First-principles data

We ran r2SCAN on (Zn, Zr) co-doped layered hexagonal AlN with 8.33% Zn and 8.33% Zr on the cation sites, layers held flat (clamped to the wurtzite phase's (0001) plane at 0% biaxial strain, one quasi-random Al40Zn4Zr4N48 cell) (remark: not checked against measurements) and found that its energy above the wurtzite film is 361.3 meV per formula unit. We ran HSE06 on r2SCAN+rVV10 geometries on vacancy-compensated Hf-doped Al0.75Sc0.25N in the layered hexagonal phase, kept flat, with 6.25% Hf and 2.08% vacancies per cation site (clamped to the wurtzite phase's (0001) plane at -2% biaxial strain, one quasi-random Al32Sc12Hf3N48 cell) (remark: not checked against measurements) and found that its energy above the wurtzite film is 316.3 meV per formula unit. When layered hexagonal (held flat) AlN with Zn on 16.7% of the cation sites and Zr on 16.7% of the cation sites (clamped to the wurtzite phase's (0001) plane at -3% biaxial strain, one quasi-random Al32Zn8Zr8N48 cell) is calculated with LDA (remark: not checked against measurements), the energy above the wurtzite film is 487.2 meV per formula unit. When (Mg, Si) co-doped layered hexagonal AlN with 8.33% Mg and 8.33% Si on the cation sites, layers held flat (clamped to the wurtzite phase's (0001) plane at -1% biaxial strain, one quasi-random Al40Mg4Si4N48 cell) is calculated with r2SCAN (remark: not checked against measurements), the energy above the wurtzite film is 503.0 meV per formula unit. We ran r2SCAN on vacancy-compensated Hf-doped AlN in the layered hexagonal phase, kept flat, with 6.25% Hf and 2.08% vacancies per cation site (clamped to the wurtzite phase's (0001) plane at +1% biaxial strain, one quasi-random Al44Hf3N48 cell) (remark: not checked against measurements) and found that its energy above the wurtzite film is 292.8 meV per formula unit.